Relaxed structures from a DFT study of the reaction AsH3(g) + CH3* → AsH2* + CH4(g) (exchange with a surface group; the molecule's H atom bonds to the surface group's C atom, and the rest of the molecule stays on the surface) at a surface In atom on otherwise clean InAs(110)

They can include metastable forms and reference structures, such as a clean host or a free molecule. Learned potentials proposed many of the starting structures, and made any amorphous part.

A slab (As31CH19In30), relaxed in r2SCAN+rVV10 with the first 24 atoms held:
81
Lattice="12.9031 0 0 0 12.1652 0 0 0 27.5" pbc="T T F"
H 0 1.01 6
H 4.301 1.01 6
H 8.602 1.01 6
H 0 7.093 6
H 4.301 7.093 6
H 8.602 7.093 6
H 2.151 3.679 6.18
H 6.452 3.679 6.18
H 10.753 3.679 6.18
H 2.151 9.761 6.18
H 6.452 9.761 6.18
H 10.753 9.761 6.18
In 0 0 7.429
In 4.301 0 7.429
In 8.602 0 7.429
As 2.151 4.562 7.429
As 6.452 4.562 7.429
As 10.753 4.562 7.429
In 0 6.083 7.429
In 4.301 6.083 7.429
In 8.602 6.083 7.429
As 2.151 10.645 7.429
As 6.452 10.645 7.429
As 10.753 10.645 7.429
In 2.151 2.942 9.519
In 6.45 2.952 9.536
In 10.751 2.952 9.54
In 2.157 9.029 9.536
In 6.447 9.027 9.531
In 10.75 9.029 9.531
As 4.303 1.423 9.609
As 8.6 1.431 9.601
As 12.901 1.424 9.608
As 0 7.512 9.602
As 4.301 7.499 9.617
As 8.601 7.506 9.61
As 6.452 4.437 11.723
As 10.743 4.436 11.733
As 2.154 4.454 11.68
In 8.596 5.978 11.737
In 12.89 5.962 11.709
As 2.154 10.507 11.736
As 6.463 10.509 11.721
As 10.74 10.52 11.717
In 4.311 12.034 11.715
In 12.901 12.036 11.715
In 8.598 12.064 11.716
In 4.316 5.976 11.755
As 8.575 1.461 13.846
In 2.166 2.91 13.82
As 0 7.539 13.82
As 4.321 1.416 13.865
As 12.889 1.438 13.855
As 4.313 7.44 13.923
As 8.59 7.498 13.902
In 6.413 9.021 13.935
In 10.737 9.041 13.932
In 6.425 3.023 13.976
In 10.74 2.974 13.963
In 2.201 9.014 13.955
In 8.569 11.645 15.522
In 12.885 11.618 15.529
In 8.584 5.51 15.606
In 4.304 11.604 15.56
In 12.75 5.746 15.693
As 2.231 4.606 15.847
In 4.57 6.02 16.163
As 10.723 10.354 16.247
As 6.47 4.205 16.315
As 10.744 4.225 16.306
As 2.129 10.343 16.266
As 6.453 10.318 16.267
H 2.046 3.647 17.006
H 3.744 8.135 17.708
C 4.349 7.257 17.94
As 0.148 7.352 18.053
H 12.278 8.627 18.249
H 5.334 7.584 18.272
H 1.496 7.836 18.503
H 3.877 6.678 18.735
H 12.646 6.667 19.333

A slab (As31CH19In30), relaxed in r2SCAN+rVV10 with the first 24 atoms held:
81
Lattice="12.9031 0 0 0 12.1652 0 0 0 27.5" pbc="T T F"
H 0 1.01 6
H 4.301 1.01 6
H 8.602 1.01 6
H 0 7.093 6
H 4.301 7.093 6
H 8.602 7.093 6
H 2.151 3.679 6.18
H 6.452 3.679 6.18
H 10.753 3.679 6.18
H 2.151 9.761 6.18
H 6.452 9.761 6.18
H 10.753 9.761 6.18
In 0 0 7.429
In 4.301 0 7.429
In 8.602 0 7.429
As 2.151 4.562 7.429
As 6.452 4.562 7.429
As 10.753 4.562 7.429
In 0 6.083 7.429
In 4.301 6.083 7.429
In 8.602 6.083 7.429
As 2.151 10.645 7.429
As 6.452 10.645 7.429
As 10.753 10.645 7.429
In 2.151 2.942 9.518
In 6.448 2.951 9.537
In 10.756 2.951 9.539
In 2.162 9.032 9.538
In 6.449 9.026 9.53
In 10.743 9.032 9.533
As 0.001 1.42 9.61
As 4.301 1.421 9.609
As 8.601 1.434 9.599
As 0 7.52 9.599
As 4.302 7.499 9.618
As 8.6 7.503 9.609
As 6.454 4.436 11.721
As 10.753 4.436 11.733
As 2.157 4.458 11.678
In 8.601 5.969 11.731
In 12.895 5.972 11.704
As 2.151 10.5 11.743
As 6.462 10.513 11.718
As 10.737 10.521 11.72
In 4.305 12.032 11.715
In 12.9 12.034 11.719
In 8.597 12.069 11.716
In 4.321 5.978 11.758
As 8.566 1.468 13.849
In 2.168 2.898 13.807
As -0.001 7.555 13.831
As 4.332 1.42 13.859
As 12.885 1.438 13.856
As 4.324 7.434 13.932
As 8.587 7.483 13.879
In 6.429 9.019 13.926
In 10.716 9.041 13.936
In 6.422 3.047 13.988
In 10.727 2.971 13.963
In 2.224 9.015 13.971
In 12.71 5.617 15.529
In 0.027 11.614 15.529
In 8.613 11.65 15.521
In 4.314 11.614 15.559
In 8.552 5.636 15.748
As 2.209 4.599 15.847
In 4.559 6.018 16.181
As 6.482 10.338 16.247
As 10.761 10.356 16.249
As 6.45 4.2 16.321
As 10.71 4.226 16.314
As 2.162 10.332 16.286
H 1.98 3.621 16.981
H 4.808 8.186 17.841
C 4.22 7.271 17.929
H 3.165 7.538 17.98
As 8.421 7.353 18.062
H 9.113 8.682 18.197
H 7.082 7.751 18.615
H 4.504 6.734 18.834
H 8.959 6.72 19.32

A slab (As31CH19In30), relaxed in r2SCAN+rVV10 with the first 24 atoms held:
81
Lattice="12.9031 0 0 0 12.1652 0 0 0 27.5" pbc="T T F"
H 0 1.01 6
H 4.301 1.01 6
H 8.602 1.01 6
H 0 7.093 6
H 4.301 7.093 6
H 8.602 7.093 6
H 2.151 3.679 6.18
H 6.452 3.679 6.18
H 10.753 3.679 6.18
H 2.151 9.761 6.18
H 6.452 9.761 6.18
H 10.753 9.761 6.18
In 0 0 7.429
In 4.301 0 7.429
In 8.602 0 7.429
As 2.151 4.562 7.429
As 6.452 4.562 7.429
As 10.753 4.562 7.429
In 0 6.083 7.429
In 4.301 6.083 7.429
In 8.602 6.083 7.429
As 2.151 10.645 7.429
As 6.452 10.645 7.429
As 10.753 10.645 7.429
In 2.153 2.939 9.517
In 6.447 2.949 9.533
In 10.754 2.949 9.536
In 2.162 9.033 9.541
In 6.447 9.028 9.533
In 10.746 9.036 9.535
As 0 1.42 9.612
As 4.302 1.418 9.608
As 8.601 1.432 9.603
As -0.001 7.521 9.597
As 4.302 7.499 9.618
As 8.602 7.507 9.608
As 6.455 4.442 11.715
As 10.751 4.434 11.73
As 2.155 4.458 11.676
In 8.602 5.974 11.728
In 12.896 5.973 11.701
As 2.153 10.499 11.747
As 6.462 10.508 11.724
As 10.738 10.522 11.721
In 0.002 12.033 11.722
In 4.307 12.028 11.714
In 8.594 12.065 11.72
In 4.316 5.98 11.759
As 4.325 1.413 13.843
In 2.175 2.905 13.81
As 0.01 7.564 13.82
As 8.56 1.45 13.862
As 12.899 1.426 13.868
In 10.735 2.936 13.937
As 4.315 7.444 13.93
As 8.582 7.498 13.888
In 6.411 9.037 13.949
In 10.726 9.042 13.937
In 6.412 3.027 13.961
In 2.227 9.045 13.996
In 12.71 5.627 15.509
In 8.594 11.621 15.537
In 8.579 5.516 15.587
In 0.002 11.6 15.55
In 4.314 11.729 15.69
As 2.209 4.611 15.85
In 4.563 6.046 16.176
As 6.457 4.218 16.3
As 10.726 4.206 16.296
As 6.46 10.324 16.263
As 10.744 10.331 16.259
As 2.157 10.355 16.297
H 1.959 3.637 16.983
H 3.467 7.926 17.838
C 4.286 7.221 17.979
As 4.62 1.211 18.072
H 5.203 7.772 18.19
H 6.019 1.573 18.482
H 3.977 2.519 18.455
H 4.061 6.556 18.814
H 4.255 0.464 19.331

A slab (As31H15In30), relaxed in r2SCAN+rVV10 with the first 24 atoms held:
76
Lattice="12.9031 0 0 0 12.1652 0 0 0 27.5" pbc="T T F"
H 0 1.01 6
H 4.301 1.01 6
H 8.602 1.01 6
H 0 7.093 6
H 4.301 7.093 6
H 8.602 7.093 6
H 2.151 3.679 6.18
H 6.452 3.679 6.18
H 10.753 3.679 6.18
H 2.151 9.761 6.18
H 6.452 9.761 6.18
H 10.753 9.761 6.18
In 0 0 7.429
In 4.301 0 7.429
In 8.602 0 7.429
As 2.151 4.562 7.429
As 6.452 4.562 7.429
As 10.753 4.562 7.429
In 0 6.083 7.429
In 4.301 6.083 7.429
In 8.602 6.083 7.429
As 2.151 10.645 7.429
As 6.452 10.645 7.429
As 10.753 10.645 7.429
In 2.152 2.94 9.519
In 6.451 2.949 9.536
In 10.757 2.948 9.533
In 2.141 9.035 9.54
In 6.456 9.033 9.534
In 10.759 9.029 9.533
As 0.002 1.42 9.613
As 4.303 1.42 9.611
As 8.603 1.433 9.598
As 0.002 7.501 9.614
As 4.3 7.518 9.6
As 8.603 7.508 9.609
As 6.459 4.434 11.728
As 10.753 4.43 11.719
As 2.148 4.453 11.684
In 4.311 5.966 11.702
In 8.611 5.971 11.727
In 12.888 5.972 11.744
As 2.148 10.502 11.744
As 6.463 10.527 11.716
As 10.744 10.517 11.72
In 4.297 12.04 11.725
In 12.9 12.04 11.726
In 8.607 12.067 11.715
In 2.128 2.915 13.831
As 4.305 7.559 13.82
As 4.305 1.435 13.87
As 8.637 1.447 13.857
As 12.881 1.415 13.884
In 6.469 2.946 13.943
As 12.885 7.445 13.902
As 8.617 7.5 13.884
In 10.787 9.032 13.934
In 6.481 9.055 13.936
In 10.778 3.024 13.979
In 2.087 9.022 13.977
In 4.495 5.637 15.532
In 4.305 11.6 15.539
In 8.617 11.625 15.538
In 8.63 5.523 15.594
In 0.007 11.594 15.582
As 2.079 4.641 15.857
In 12.622 6.044 16.145
As 6.48 4.209 16.3
As 10.738 4.214 16.315
As 2.167 10.319 16.295
As 6.466 10.334 16.26
As 10.748 10.314 16.268
H 2.278 3.68 17.009
As 12.866 7.602 18.251
H 11.411 7.327 18.599
H 0.415 6.396 19.068
